hexagonal CrFeAs [P-62m]; r2SCAN; n(Cr 3d) per atom summed over filled states 5.0; barycentre of the filled part of the Cr 3d band referenced to the Fermi energy -2.02 eV; n(Fe 3d) per atom summed over filled states 6.8; barycentre of the filled part of the Fe 3d band referenced to the Fermi energy -2.64 eV; n(As 4s) per atom summed over filled states 1.6; barycentre of the filled part of the As 4s band referenced to the Fermi energy -12.29 eV
monoclinic Ni3GeSe5 [P2/m]; r2SCAN; n(Ni 3d) per atom summed over filled states 8.7; barycentre of the filled part of the Ni 3d band referenced to the Fermi energy -2.64 eV; n(Ge 4s) per atom summed over filled states 1.7; barycentre of the filled part of the Ge 4s band referenced to the Fermi energy -8.29 eV; n(Ge 4p) per atom summed over filled states 2.5; barycentre of the filled part of the Ge 4p band referenced to the Fermi energy -3.51 eV
InGaSn5 [P4/mmm]; r2SCAN; n(Ga 4p) per atom summed over filled states 2.1; barycentre of the filled part of the Ga 4p band referenced to the Fermi energy -4.36 eV; n(Sn 5s) per atom summed over filled states 1.6; barycentre of the filled part of the Sn 5s band referenced to the Fermi energy -6.48 eV; n(Sn 5p) per atom summed over filled states 2.2; barycentre of the filled part of the Sn 5p band referenced to the Fermi energy -3.24 eV
monoclinic CoAl2Si2 [C2/m]; r2SCAN; n(Co 3d) per atom summed over filled states 8.1; barycentre of the filled part of the Co 3d band referenced to the Fermi energy -2.71 eV; n(Al 3p) per atom summed over filled states 2.0; barycentre of the filled part of the Al 3p band referenced to the Fermi energy -5.50 eV; n(Si 3p) per atom summed over filled states 2.9; barycentre of the filled part of the Si 3p band referenced to the Fermi energy -4.88 eV
triclinic CsNa3U4Mo2O20 [P-1]; r2SCAN; n(Cs 5p) per atom summed over filled states 6.0; centroid of the occupied Cs 5p PDOS (E_VBM = 0) -6.70 eV; n(U 6d) per atom summed over filled states 1.7; centroid of the occupied U 6d PDOS (E_VBM = 0) -3.52 eV; n(U 5f) per atom summed over filled states 2.5; centroid of the occupied U 5f PDOS (E_VBM = 0) -1.99 eV
tetragonal SrPdPtGe2 [P4/nmm]; r2SCAN; n(Pd 4d) per atom summed over filled states 9.3; barycentre of the filled part of the Pd 4d band referenced to the Fermi energy -3.44 eV; n(Pt 5d) per atom summed over filled states 9.0; barycentre of the filled part of the Pt 5d band referenced to the Fermi energy -3.88 eV; n(Ge 4s) per atom summed over filled states 1.5; barycentre of the filled part of the Ge 4s band referenced to the Fermi energy -8.85 eV
monoclinic La3Au7Si4 [C2/m]; r2SCAN; n(Si 3p) per atom summed over filled states 3.1; barycentre of the filled part of the Si 3p band referenced to the Fermi energy -3.26 eV
SrCa2Ag [Pnma]; r2SCAN; n(Ag 4d) per atom summed over filled states 9.9; barycentre of the filled part of the Ag 4d band referenced to the Fermi energy -5.01 eV
Au2In3Ga9 [Immm]; r2SCAN; n(Au 5d) per atom summed over filled states 9.5; barycentre of the filled part of the Au 5d band referenced to the Fermi energy -5.37 eV; n(In 5s) per atom summed over filled states 1.3; barycentre of the filled part of the In 5s band referenced to the Fermi energy -4.09 eV; n(In 5p) per atom summed over filled states 1.4; barycentre of the filled part of the In 5p band referenced to the Fermi energy -4.29 eV
Ta2WTe4Se2 [P3m1]; r2SCAN+rVV10; n(Te 5p) per atom summed over filled states 4.2; barycentre of the filled part of the Te 5p band referenced to the Fermi energy -2.87 eV; n(Se 4p) per atom summed over filled states 4.3; barycentre of the filled part of the Se 4p band referenced to the Fermi energy -3.91 eV
orthorhombic Pu2Pt [Pnma]; r2SCAN; n(Pu 6d) per atom summed over filled states 2.1; barycentre of the filled part of the Pu 6d band referenced to the Fermi energy -2.50 eV; n(Pu 5f) per atom summed over filled states 5.4; barycentre of the filled part of the Pu 5f band referenced to the Fermi energy -1.03 eV; n(Pt 5d) per atom summed over filled states 8.8; barycentre of the filled part of the Pt 5d band referenced to the Fermi energy -3.83 eV
monoclinic Rb2CeO3 [C2/m]; r2SCAN; n(Rb 4p) per atom summed over filled states 5.9; centroid of the occupied Rb 4p PDOS (E_VBM = 0) -9.80 eV; n(Ce 5d) per atom summed over filled states 1.5; centroid of the occupied Ce 5d PDOS (E_VBM = 0) -1.72 eV; n(Ce 4f) per atom summed over filled states 0.9; centroid of the occupied Ce 4f PDOS (E_VBM = 0) -0.60 eV
CsLiCrO4 [P21/c]; r2SCAN; n(Cs 5p) per atom summed over filled states 5.9; centroid of the occupied Cs 5p PDOS (E_VBM = 0) -5.83 eV; n(Cr 3d) per atom summed over filled states 3.9; centroid of the occupied Cr 3d PDOS (E_VBM = 0) -3.30 eV; n(O 2p) per atom summed over filled states 4.8; centroid of the occupied O 2p PDOS (E_VBM = 0) -1.70 eV
monoclinic Y4Sb2TeSe [P2/m]; r2SCAN+rVV10; n(Te 5s) per atom summed over filled states 1.6; barycentre of the filled part of the Te 5s band referenced to the Fermi energy -12.90 eV; n(Te 5p) per atom summed over filled states 4.5; barycentre of the filled part of the Te 5p band referenced to the Fermi energy -4.57 eV; n(Se 4p) per atom summed over filled states 4.7; barycentre of the filled part of the Se 4p band referenced to the Fermi energy -4.90 eV
monoclinic CoMo2Sb2O10 [C2/c]; r2SCAN+U; n(Sb 5p) per atom summed over filled states 1.5; centroid of the occupied Sb 5p PDOS (E_VBM = 0) -3.26 eV; n(O 2p) per atom summed over filled states 4.9; centroid of the occupied O 2p PDOS (E_VBM = 0) -3.08 eV
hexagonal ScAgIn [P-6m2]; r2SCAN; n(In 5p) per atom summed over filled states 2.8; barycentre of the filled part of the In 5p band referenced to the Fermi energy -2.50 eV